crystal & system & functional & remark & result \\
\hline
the aqueous cleavage of the Si-O bond of Si(OH)3-OAs(OH)2 (a cluster model of arsenic-doped oxide) by HF & 3 further explicit waters, etchant at 1 mol/L, associative path & ωB97M-V/C-PCM//B3LYP-D4 & this method missed its lab check; the change with temperature is unreliable & lg(k/s⁻¹) per bond from Eyring theory at 80 °C and c(etchant) = 1 mol/L 4.1 \\
wet-etch step in which H3PO4 in water breaks the Ga-As bond of the GaAs cluster model Ga(OH)2(H2O)-AsH2 & 6 extra explicit H2O, [etchant] = 1 M, incoming ligand coordinates to the metal first & PBE0-D3(BJ)/SMD//B3LYP-D4 & this method missed its lab check; the change with temperature is unreliable; the metal has fewer neighbors than in many solids, so may react far more easily than its film; the metal may hold too few waters; ωB97M-V's barriers on metals are below measured ones & lg(k/s⁻¹) per bond from Eyring theory at 80 °C and c(etchant) = 1 mol/L 1.9; lg(k/s⁻¹) per bond from Eyring theory at 160 °C and c(etchant) = 1 mol/L 3.8 \\
H3PO4-assisted hydrolysis of the Si–O bond in the SiO2 cluster model Si(OH)2F-OSi(OH)3 in aqueous solution & extra explicit waters: 3, etchant: 1 M, mechanism: associative & r2SCAN-D4/SMD//B3LYP-D4 & this method missed its lab check; the change with temperature is unreliable & lg(k/s⁻¹) per bond from Eyring theory at 80 °C and c(etchant) = 1 mol/L 4.8; lg(k/s⁻¹) per bond from Eyring theory at 160 °C and c(etchant) = 1 mol/L 4.0 \\
aqueous cleavage of the Ge-Si bond of Ge(OSiH3)(SiH3)2-SiH3 (a cluster model of SiGe under its native oxide) by F⁻ & extra explicit waters: 3, etchant: 1 M, mechanism: associative & PBE0-D3(BJ)/SMD//B3LYP-D4 & this method missed its lab check; the change with temperature is unreliable; ωB97M-V's barriers for Ge and SiGe are far above those from measured etch rates & lg(k/s⁻¹) per bond from Eyring theory at 80 °C and c(etchant) = 1 mol/L -11.3 \\
reaction Si(OH)3-SiH3 + HF (Si-Si cleavage, aqueous, Si cluster model) & no further explicit waters, etchant at 1 mol/L, direct path with no adduct & DLPNO-CCSD(T)/CBS//B3LYP-D4 plus ωB97M-V/SMD solvation & this method missed its lab check; the change with temperature is unreliable & lg(k/s⁻¹) per bond from Eyring theory at 80 °C and c(etchant) = 1 mol/L -14.3 \\
aqueous HO2⁻ oxidation of the Si–Ge bond in SiGe below its native oxide (modeled by the cluster Si(OSiH3)2(GeH3)-GeH3) & stepwise oxidation mechanism, 3 additional explicit waters, etchant concentration 1 mol/L & PBE0-D3(BJ)/SMD//B3LYP-D4 & this method missed its lab check; the change with temperature is unreliable; rough, as its top isn't a saddle; ωB97M-V's barriers for Ge and SiGe are far above those from measured etch rates & lg(k/s⁻¹) per bond from Eyring theory at 80 °C and c(etchant) = 1 mol/L 5.9 \\
Si–Si oxidation by HO2⁻(aq) in silicon modeled as the SiH(SiH3)(OH)-SiH3 cluster & stepwise oxidation mechanism, 3 additional explicit waters, etchant concentration 1 mol/L & ωB97M-V/C-PCM//B3LYP-D4 & this method missed its lab check; the change with temperature is unreliable & lg(k/s⁻¹) per bond from Eyring theory at 80 °C and c(etchant) = 1 mol/L 8.7 \\
the aqueous cleavage of the Ge-O bond of Ge(OH)3-OGe(OH)3 (a cluster model of GeO2) by HF with H3O⁺ & 3 further explicit waters, etchant at 1 mol/L, its parts already together, associative path & r2SCAN-D4/SMD//B3LYP-D4 & this method missed its lab check; the change with temperature is unreliable & common logarithm of the transition-state theory (TST) rate per bond per second with 1 molar pre-associated etchant at 80 °C 7.1 \\
Si–Si scission by H3PO4(aq) in SiH3-SiH3 (Si cluster model) & 3 additional explicit water molecules, 1 M etchant, direct pathway without adduct formation & PBE0-D3(BJ)/SMD//B3LYP-D4 & this method missed its lab check; the change with temperature is unreliable & lg(k/s⁻¹) per bond from Eyring theory at 80 °C and c(etchant) = 1 mol/L -7.8; lg(k/s⁻¹) per bond from Eyring theory at 160 °C and c(etchant) = 1 mol/L -5.6 \\
reaction of liquid water with Si(SiH3)(SnH3)(OH)-H (a cluster model of SiGeSn) that breaks the Si-H bond & extra explicit H2O: 3, medium: pure water, mechanism: direct with no adduct & PBE0-D3(BJ)/SMD//B3LYP-D4 & this method missed its lab check; the change with temperature is unreliable & log10 of the per-bond transition state theory rate in s⁻¹ at 80 °C in pure H2O -3.5; log10 of the per-bond transition state theory rate in s⁻¹ at 160 °C in pure H2O -2.1 \\
the aqueous cleavage of the Si-O bond of Si(OH)3-OSi(OH)3 (a cluster model of SiO2) by water & no further explicit waters, etchant at 1 mol/L, associative path & PBE0-D3(BJ)/SMD//B3LYP-D4 & this method missed its lab check; the change with temperature is unreliable & log10 of the per-bond transition state theory rate in s⁻¹ at 80 °C in pure H2O -7.8; log10 of the per-bond transition state theory rate in s⁻¹ at 160 °C in pure H2O -5.0 \\
aqueous-phase reaction of HO2⁻ with the silicon cluster model Si(SiH3)(OH)2-SiH3 that breaks the Si–Si bond but not the O–O bond & extra explicit waters: 3, etchant: 1 M, mechanism: associative & r2SCAN-D4/SMD//B3LYP-D4 & this method missed its lab check; the change with temperature is unreliable & lg(k/s⁻¹) per bond from Eyring theory at 80 °C and c(etchant) = 1 mol/L 7.3 \\
SiF2-Si bond cleavage on model Si(100) (edge of a Si10 cage, H caps, etchant: F⁻, solvent: water) & extra explicit waters: 3, etchant: 1 M, mechanism: associative & r2SCAN-D4/SMD//B3LYP-D4 & this method missed its lab check; the change with temperature is unreliable & lg(k/s⁻¹) per bond from Eyring theory at 80 °C and c(etchant) = 1 mol/L 5.4 \\
H2SO4-mediated Si–N bond cleavage in the SiF3-N(SiH3)2 cluster model of SiN_x in water & 3 additional explicit water molecules, 1 M preassociated etchant, associative pathway & ωB97M-V/C-PCM//B3LYP-D4 & this method missed its lab check; the change with temperature is unreliable; ωB97M-V's Si-N barriers are far below those from measured etch rates & common logarithm of the transition-state theory (TST) rate per bond per second with 1 molar pre-associated etchant at 80 °C 3.6; common logarithm of the transition-state theory (TST) rate per bond per second with 1 molar pre-associated etchant at 160 °C 3.2 \\
aqueous cleavage of the Si-Br bond of Si(SiH3)3-Br (a cluster model of silicon after a halogen's etch) by water (helped by F⁻) & extra explicit waters: 3, etchant: 1 M, mechanism: associative & ωB97M-V/C-PCM//B3LYP-D4 & this method missed its lab check; the change with temperature is unreliable; rough, as its top isn't a saddle & lg(k/s⁻¹) per bond from Eyring theory at 80 °C and c(etchant) = 1 mol/L 6.7 \\
the aqueous cleavage of the Si-N bond of Si(NH2)3-NHSiF3 (a cluster model of silicon nitride) by F⁻ & 3 further explicit waters, etchant at 1 mol/L, associative path & PBE0-D3(BJ)/SMD//B3LYP-D4 & this method missed its lab check; the change with temperature is unreliable; ωB97M-V's Si-N barriers are far below those from measured etch rates & lg(k/s⁻¹) per bond from Eyring theory at 80 °C and c(etchant) = 1 mol/L -0.1 \\
the aqueous cleavage of the Si-C bond of Si(OSiH3)2(OH)-CH3 (a cluster model of a low-k organosilicate) by F⁻ & 3 further explicit waters, etchant at 1 mol/L, associative path & ωB97M-V/C-PCM//B3LYP-D4 & this method missed its lab check; the change with temperature is unreliable & lg(k/s⁻¹) per bond from Eyring theory at 80 °C and c(etchant) = 1 mol/L -13.1 \\
Ge–Si bond oxidation in Ge(SiH3)(OH)2-SiH3 (SiGe cluster model) by aqueous HOCl & stepwise oxidation mechanism, 3 additional explicit waters, etchant concentration 1 mol/L & LC-ωPBE-D3(BJ)/SMD//B3LYP-D4 & this method missed its lab check; the change with temperature is unreliable; ωB97M-V's barriers for Ge and SiGe are far above those from measured etch rates & lg(k/s⁻¹) per bond from Eyring theory at 80 °C and c(etchant) = 1 mol/L -1.0 \\
oxidation of the Ge–Si bond in the SiGe cluster model Ge(GeH3)(SiH3)(OH)-SiH3 by HO2⁻ in water & stepwise oxidation mechanism, 3 additional explicit waters, etchant concentration 1 mol/L & ωB97M-V/C-PCM//B3LYP-D4 & this method missed its lab check; the change with temperature is unreliable; ωB97M-V's barriers for Ge and SiGe are far above those from measured etch rates & lg(k/s⁻¹) per bond from Eyring theory at 80 °C and c(etchant) = 1 mol/L 6.2 \\
Si-O bond-breaking step in wet etching of a silylated oxide or low-k film by aqueous H2F3⁻ (cluster model Si(CH3)3-OSi(OH)3) & 3 additional explicit water molecules, 1 M etchant, direct pathway without adduct formation & ωB97M-V/C-PCM//B3LYP-D4 & this method missed its lab check; the change with temperature is unreliable & lg(k/s⁻¹) per bond from Eyring theory at 80 °C and c(etchant) = 1 mol/L -1.6 \\
the aqueous oxidation of the Si-Si bond of Si(OSiH3)3-SiH3 (a cluster model of silicon under its native oxide) by HO2⁻ & 3 further explicit waters, etchant at 1 mol/L, multistep oxidation & PBE0-D3(BJ)/SMD//B3LYP-D4 & this method missed its lab check; the change with temperature is unreliable; rough, as its top isn't a saddle & lg(k/s⁻¹) per bond from Eyring theory at 80 °C and c(etchant) = 1 mol/L 5.4 \\
the aqueous cleavage of the Si-O bond of Si(OH)F2-OSiH3 (a cluster model of SiO2) by water (helped by H2SO4) & 3 further explicit waters, etchant at 1 mol/L, its parts already together, associative path & ωB97M-V/C-PCM//B3LYP-D4 & this method missed its lab check; the change with temperature is unreliable & common logarithm of the transition-state theory (TST) rate per bond per second with 1 molar pre-associated etchant at 80 °C 3.6; common logarithm of the transition-state theory (TST) rate per bond per second with 1 molar pre-associated etchant at 160 °C 3.5 \\
aqueous cleavage of the Si-O bond of SiH2(OSiH3)-OSiH3 (a cluster model of hydrogen silsesquioxane) by acid hydrolysis with H3O⁺ & extra explicit waters: 3, etchant: 1 M, mechanism: associative & LC-ωPBE-D3(BJ)/SMD//B3LYP-D4 & this method missed its lab check; the change with temperature is unreliable; probably too high, as the hydronium must stay beside the bond & lg(k/s⁻¹) per bond from Eyring theory at 80 °C and c(etchant) = 1 mol/L -0.7; lg(k/s⁻¹) per bond from Eyring theory at 160 °C and c(etchant) = 1 mol/L 0.0 \\
the aqueous cleavage of the Ge-H bond of GeH(GeH3)2-H (a cluster model of germanium) by HF & 6 further explicit waters, etchant at 1 mol/L, direct path with no adduct & PBE0-D3(BJ)/SMD//B3LYP-D4 & this method missed its lab check; the change with temperature is unreliable; ωB97M-V's barriers for Ge and SiGe are far above those from measured etch rates & lg(k/s⁻¹) per bond from Eyring theory at 80 °C and c(etchant) = 1 mol/L -8.5 \\
the aqueous oxidation of the Si-Si bond of SiF-Si at a corner of a ten-atom cage cut from silicon and capped with H, as on a (111) face (a cluster model of silicon) by HO2⁻ & 3 further explicit waters, etchant at 1 mol/L, multistep oxidation & ωB97M-V/C-PCM//B3LYP-D4 & this method missed its lab check; the change with temperature is unreliable & lg(k/s⁻¹) per bond from Eyring theory at 80 °C and c(etchant) = 1 mol/L 3.0 \\
the aqueous cleavage of the Si-C bond of Si(OH)3-CH2SiH3 (a cluster model of SiC or SiCO) by acid hydrolysis with H3O⁺ & 6 further explicit waters, etchant at 1 mol/L, direct path with no adduct & r2SCAN-D4/SMD//B3LYP-D4 & this method missed its lab check; the change with temperature is unreliable; probably too high, as the hydronium must stay beside the bond & lg(k/s⁻¹) per bond from Eyring theory at 80 °C and c(etchant) = 1 mol/L -9.4; lg(k/s⁻¹) per bond from Eyring theory at 160 °C and c(etchant) = 1 mol/L -7.1 \\
breaking of the Si-N bond by OH⁻(aq) in SiN_x modeled as the cluster Si(OH)3-NH2 & 1 further explicit water, etchant at 1 mol/L, associative path & PBE0-D3(BJ)/SMD//B3LYP-D4 & this method missed its lab check; the change with temperature is unreliable; with so few waters the separated reactants lie too high, so the etchant seems too reactive; ωB97M-V's Si-N barriers are far below those from measured etch rates & lg(k/s⁻¹) per bond from Eyring theory at 80 °C and c(etchant) = 1 mol/L 4.9 \\
the aqueous cleavage of the Si-C bond of Si(OH)3-C≡CH (a cluster model of a low-k film, as made or after a plasma) by F⁻ & 3 further explicit waters, etchant at 1 mol/L, associative path & ωB97M-V/C-PCM//B3LYP-D4 & this method missed its lab check; the change with temperature is unreliable; B3LYP-D4 and ωB97M-V disagree, so the saddle may be misplaced & lg(k/s⁻¹) per bond from Eyring theory at 80 °C and c(etchant) = 1 mol/L 4.5 \\
aqueous Si(SiH3)3-H + HF2⁻ reaction (Si-H cleavage, Si cluster model) & extra explicit waters: 3, etchant: 1 M, mechanism: associative & ωB97M-V/C-PCM//B3LYP-D4 & this method missed its lab check; the change with temperature is unreliable & lg(k/s⁻¹) per bond from Eyring theory at 80 °C and c(etchant) = 1 mol/L -2.0 \\
wet-etch step in which aqueous OH⁻ breaks the Si-O bond of the SiO2 cluster model SiF3-OSiH3 & extra explicit waters: 3, etchant: 1 M, mechanism: associative & LC-ωPBE-D3(BJ)/SMD//B3LYP-D4 & this method missed its lab check; the change with temperature is unreliable & lg(k/s⁻¹) per bond from Eyring theory at 80 °C and c(etchant) = 1 mol/L 3.2 \\
wet-etch step in which aqueous HF2⁻ breaks the Si-O bond of the SiO2 cluster model Si(OH)3-OSiF3 & extra explicit waters: 3, etchant: 1 M, mechanism: associative & LC-ωPBE-D3(BJ)/SMD//B3LYP-D4 & this method missed its lab check; the change with temperature is unreliable & lg(k/s⁻¹) per bond from Eyring theory at 80 °C and c(etchant) = 1 mol/L 5.6 \\
wet-etch step in which aqueous OH⁻ breaks the Y-O bond of the Y2O3 cluster model Y(OH)F(H2O)-OY(OH)2(H2O) & 1 M etchant, +3 explicit H2O, hydrolytic cleavage & LC-ωPBE-D3(BJ)/SMD//B3LYP-D4 & this method missed its lab check; the change with temperature is unreliable; the metal has fewer neighbors than in many solids, so may react far more easily than its film; the metal may hold too few waters; ωB97M-V's barriers on metals are below measured ones; forms with a further bridge, which can be much lower, were left out & lg(k/s⁻¹) per bond from Eyring theory at 80 °C and c(etchant) = 1 mol/L 7.1 \\